Simulation summary

Cl6LiNp in #148; r2SCAN+rVV10 shifted to the HSE06 gap; calculated energy difference ΔE (absorption onset minus band gap): 0.04 eV; photon energy at which the direct absorption coefficient reaches 10 μm⁻¹: 3.54 eV; direct contribution to the absorption coefficient at 589 nm: 0.00 per μm; ideal PCE at 0.5 μm absorber thickness (direct transitions only): 7.8 %
I4NbOTl in #5; r2SCAN+rVV10 shifted to the HSE06 gap; calculated energy difference ΔE (absorption onset minus band gap): 0.29 eV; photon energy at which the direct absorption coefficient reaches 10 μm⁻¹: 1.76 eV; direct contribution to the absorption coefficient at 589 nm: 31 per μm; ideal PCE at 0.5 μm absorber thickness (direct transitions only): 23.0 %
Cu2MnSSnTe3 in #8; r2SCAN+rVV10 shifted to the HSE06 gap; calculated energy difference ΔE (absorption onset minus band gap): 0.03 eV; photon energy at which the direct absorption coefficient reaches 10 μm⁻¹: 1.42 eV; direct contribution to the absorption coefficient at 589 nm: 21 per μm; ideal PCE at 0.5 μm absorber thickness (direct transitions only): 27.7 %
AgHoRaS3 in #12; r2SCAN+rVV10 shifted to the HSE06 gap (remark: 4f levels left out); calculated energy difference ΔE (absorption onset minus band gap): 0.70 eV; photon energy at which the direct absorption coefficient reaches 10 μm⁻¹: 3.52 eV; direct contribution to the absorption coefficient at 589 nm: 0.011 per μm; ideal PCE at 0.5 μm absorber thickness (direct transitions only): 10.8 %